DFT results

r²SCAN run on Th2MoTc2CoSi4 (space group Ibam) (remark: the magnetic order is undecided) finished: magnetic moment = 0.11 μB per atom
r²SCAN run on In4Au11AgPd20Ti4 (space group #10) finished: magnetic moment = 0.00 μB per atom
HSE06 run on Zn2SiO4 (space group I-42d) finished: magnetic moment = 0.00 μB per atom
r²SCAN run on Na2Mo3S4 (space group P-1) finished: magnetic moment = 0.00 μB per atom
r2SCAN+rVV10 run on ordered Mg0.5Hg0.5Te0.25Se0.75 (space group #5) finished: magnetic moment = 0.00 μB per atom
r²SCAN run on WTa2Si (space group #133) finished: magnetic moment = 0.00 μB per atom
r²SCAN run on HfZr2Ni2 (space group C2/m) finished: magnetic moment = 0.00 μB per atom
r²SCAN run on Pt5CrSi (space group #123) finished: magnetic moment = 0.42 μB per atom
r2SCAN+U run on Mo3Cu2O12 (space group #167) finished: magnetic moment = 0.24 μB per atom
r²SCAN run on ordered Fe3Ga0.5Al0.5 (space group #65) finished: magnetic moment = 1.81 μB per atom
r2SCAN+rVV10 run on Mg10C9N18BrCl (space group #156) finished: magnetic moment = 0.00 μB per atom
BEEF-vdW run on V2Re (space group I4/mmm) finished: magnetic moment = 0.00 μB per atom
r²SCAN run on Al3In2La3O12 (space group #230) finished: magnetic moment = 0.00 μB per atom
r2SCAN+rVV10 run on KC8 (space group Fddd) finished: magnetic moment = 0.00 μB per atom
r2SCAN+rVV10 run on Al6Cd2Te11 (space group #1) finished: magnetic moment = 0.00 μB per atom
r²SCAN run on InPt (space group #221) finished: magnetic moment = 0.00 μB per atom
r²SCAN run on ordered In0.5Ga0.5S (space group #11) finished: magnetic moment = 0.00 μB per atom
HSE06 run on GaCuTeS (space group #9) finished: magnetic moment = 0.00 μB per atom
r²SCAN run on Cu2Pd2Lu5 (space group #139) finished: magnetic moment = 0.00 μB per atom
r2SCAN+rVV10 run on Rh2BaSb2 (space group #129) (remark: the magnetic order is undecided) finished: magnetic moment = 0.08 μB per atom
r²SCAN run on Li4NBr (space group #123) finished: magnetic moment = 0.00 μB per atom
r²SCAN run on Pt8Pd7Y4 (space group #83) finished: magnetic moment = 0.00 μB per atom
r2SCAN+rVV10 run on GaCuGe2P4 (space group #82) finished: magnetic moment = 0.00 μB per atom
r²SCAN run on ordered BeGe0.5Si3.5O9 (space group #1) finished: magnetic moment = 0.00 μB per atom
r2SCAN+rVV10 run on HgBaSe (space group #194) finished: magnetic moment = 0.00 μB per atom
r2SCAN+rVV10 run on Ca2Cs3F7 (space group #139) finished: magnetic moment = 0.00 μB per atom
r2SCAN+rVV10 run on TlZnOF3 (space group Pmn21) finished: magnetic moment = 0.00 μB per atom
r²SCAN run on ZnPt2Nb (space group #139) (remark: the magnetic order is undecided) finished: magnetic moment = 0.18 μB per atom
r2SCANh run on Ag24BiO32P7 (space group #197) finished: magnetic moment = 0.00 μB per atom
r²SCAN run on B6Sb (space group #166) finished: magnetic moment = 0.00 μB per atom
r²SCAN run on BaCaYRu4Si4 (space group Cmmm) finished: magnetic moment = 0.00 μB per atom
r2SCAN+U run on Th2Al6La3CaO18 (space group #150) finished: magnetic moment = 0.00 μB per atom